r2SCAN meta-GGA run on marcasite-type OsAs2 finished: Debye mean of the sound speeds = 3.81 km/s, highest sound speed in any direction = 6.39 km/s, lowest sound speed in any direction = 2.90 km/s, acoustic impedance of a polycrystal = 63.0 MRayl, least lattice thermal conductivity at 300 K by Cahill's model = 0.94 W/(m K)